Computed values

TiNb2Cd (P42/mmc)
functional: LDA
calculated band gap: 0.00 eV